LiCu3HfS4 (P-43m, no. 215) | DFT (r2SCAN) | formation enthalpy -0.9 eV per atom
Zn3PdO4 (P4_2/mmc, no. 131) | DFT (r2SCAN) | crystal density 6.33 g cm⁻³ | E_compound − E_competing phases 36 meV/atom | cohesive energy per atom 3.82 eV per atom
ZnSc3InGa4TiO15 (P2_1, no. 4) | DFT (r2SCAN) | crystal density 5.39 g cm⁻³ | E_compound − E_competing phases 40 meV/atom | cohesive energy per atom 5.67 eV per atom
Ca3Ag2Ga9 (Immm, no. 71) | DFT (r2SCAN) | computed bandgap 0.0 eV
L10 PtCd | DFT (r2SCAN) | mean atomic volume 17 Å³/atom
ordered Ga0.25Al1.75O3 (R-3, no. 148) | hybrid DFT (HSE06) | computed bandgap 7.4 eV
Li2PdAl (F-43m, no. 216) | DFT (r2SCAN) | shear modulus G 33 GPa | elastic modulus (E) 87 GPa
Sc4AlZrN4 (P63/mmc), (10-18) surface | r2SCAN+rVV10 | γ_surf 2.2 J/m²
LiY2AgTe4 (P3m1, no. 156) | hybrid DFT (HSE06) | computed bandgap 1.4 eV
SrY2HfSe6 (C2/m) | r2SCAN+rVV10 | K_0 35 GPa
Mg2Be17 (R-3m, no. 166), (0001) slab | DFT (r2SCAN) | γ_surf 1.8 J/m²
Ta3SnB (Cmcm, no. 63) | DFT (r2SCAN) | crystal density 13.79 g cm⁻³ | E_compound − E_competing phases 142 meV/atom | cohesive energy per atom 6.93 eV per atom | total DOS at the Fermi energy 0.44 per eV per atom
NaAlSnP2 (P3m1) | r2SCAN+rVV10 | computed minimum direct band gap 2.14 eV
NdCu3Ru4O12 (Im-3) | DFT (r2SCAN) | shear modulus G 91 GPa | elastic modulus (E) 243 GPa
Er2NiRhSb2 (P-4m2, no. 115), (001) slab, no spin | r2SCAN+rVV10 | γ_surf 1.4 J/m²
Fe4BAs2 (I4/mcm) | r2SCAN, with faces that a learned potential relaxed and DFT didn't | energy of formation of a 5 nm nanocrystal based on surface slabs optimised with an ML potential instead of DFT 0.035 eV per atom
SrIn2Se4 (R-3m, no. 166), (0001) slab | r2SCAN+rVV10 | ionisation energy 5.5 eV
Tl2Ca2Te3 (R-3m, no. 166) | r2SCAN+rVV10 | crystal density 6.17 g cm⁻³ | E_compound − E_competing phases 26 meV/atom | cohesive energy per atom 3.60 eV per atom
MgRhGa2 (Fm-3m, no. 225) | DFT (r2SCAN) | mean atomic volume 15 Å³/atom
Y2Sc2SnSiO (P4/nmm, no. 129) | DFT (r2SCAN) | computed bandgap 0.0 eV
MoBO3 (R-3c, no. 167) | DFT (r2SCAN) | mean atomic volume 10 Å³/atom
KBa7Bi3Se3 (R3, no. 146) | DFT (r2SCAN) | shear modulus G 14 GPa | elastic modulus (E) 37 GPa
RbCu2PaS4 (Cmcm, no. 63), (001) slab | DFT (r2SCAN) | γ_surf 0.2 J/m²
PbThO4 (C2/c, no. 15) | HSE06+D3 | computed minimum direct band gap 3.20 eV | computed band gap including spin-orbit coupling 3.10 eV | crystal density 9.97 g cm⁻³ | E_compound − E_competing phases 53 meV/atom